Compound, System, Functional, Remark, Bond length C-H [Å], Bond length C-C [Å], Height above the adsorbate-free surface's top heavy atom [Å]
"hydroxylated α-cristobalite SiO2(101) (single silanols, 4.9 OH/nm²)", "C atom (in C3H7Cl2HfO; bonded to 3 H and C; one of 2 alike) of the adsorbed product of the step O-HfCl3* + iPrOH → O-HfCl2(OiPr)* + HCl (earlier: HfCl4 binds at O-H and loses Cl as HCl), coverage 0.61 per nm²", r²SCAN+rVV10, the product may have lower forms, 1.09, 1.52, 1.7